Simulation summary

Zr3YN4 (Cmmm) by r2SCAN meta-GGA -> perceptual lightness L* 95, CIELAB a* (+ red, − green) -16, yellowness (b*) 52, chroma C* 55
W4Zr9B (P63/mmc) by r2SCAN meta-GGA -> perceptual lightness L* 80, CIELAB a* (+ red, − green) 1, yellowness (b*) 1, chroma C* 1
Al5Ga2 (R-3m) by r2SCAN meta-GGA -> perceptual lightness L* 99, CIELAB a* (+ red, − green) 0.00, yellowness (b*) 0.00, chroma C* 0.00
Ca2Pt3AlSi4 (P-4m2) by r2SCAN meta-GGA -> perceptual lightness L* 75, CIELAB a* (+ red, − green) 4, yellowness (b*) 16, chroma C* 16
Ni3MoCa2P4 (P-4m2) by r2SCAN meta-GGA -> perceptual lightness L* 75, CIELAB a* (+ red, − green) 4, yellowness (b*) 5, chroma C* 6
BaRhZn2 (Cmcm) by r2SCAN meta-GGA -> perceptual lightness L* 80, CIELAB a* (+ red, − green) -1, yellowness (b*) 3, chroma C* 3
In2Pd3Sr (P6/mmm) by r2SCAN meta-GGA -> perceptual lightness L* 83, CIELAB a* (+ red, − green) -2, yellowness (b*) 13, chroma C* 13
Zn2Ir2Th (P4/mmm) by r2SCAN meta-GGA -> perceptual lightness L* 82, CIELAB a* (+ red, − green) -2, yellowness (b*) 8, chroma C* 9